Calculated properties

Formula	Symmetry	Method	Remark	Energy of mixing from HfSnS4 and HfSnTe4 in the C2/m structure [meV/atom]
ordered HfSnTe₁.₅S₂.₅	P1	DFT-r2SCAN	doubtful: it includes the strain energy of another functional's geometry	5.566